Simulation summary

GGA-PBEsol gives ordered In₀.₅Ga₁.₅NSb (C2) a density of states within about 0.4 eV of the Fermi level of 0.178 states/eV per atom.
HSE predicts that a V_C⁰ center in TiCrAlC (P6̄m2) (32-atom simulation cell) has a density of states within about 0.4 eV of the Fermi level of 0.259 states/eV per atom, a spin polarisation near the Fermi level of -8.07 %, a net spin moment of the cell of 17.33 μB and a largest spin moment on one atom of 2.584 μB.